First-principles data

| formula | symmetry | case | functional | remark | result |
|---|---|---|---|---|---|
| InGa5As3Sb3 | P3m1 | - | DFT-PBEsol | doubtful: differences from other cells or methods may come from unequal k-meshes, smearings or other settings; without LO-TO splitting | highest-frequency Γ mode without LO–TO splitting 255 cm-1 |
| GaAl3O4 | P1, triclinic | - | DFT (r2SCAN) | - | hole eff. mass (directional harmonic avg.) 1.502 mₑ; highest phonon frequency at q = 0 for the cell used in the calculation 754.0 cm-1; mixing enthalpy with respect to Imm2 GaO and Imm2 AlO -28.26 meV atom⁻¹ |
| CoTiCrSi | F-43m, cubic | in the CrMnCoSi lattice | WC | - | net magnetic moment μ 0.2 μB per atom |
| Al3Pd4 | Immm, orthorhombic | - | MGGAC | - | electronic density of states near the Fermi level (within about 0.4 eV) 0.357 states/eV per atom |